Q: What does PET-OMAD-S (machine-learned potential) give for HfNTi (#31) (+2.4% biaxial strain in the (010) plane, other dimensions held)?
A: The energy relative to the unstrained structure is 16.95 meV atom⁻¹ and the average in-plane stress (σxx + σyy)/2 (tensile > 0) is 7.750 GPa.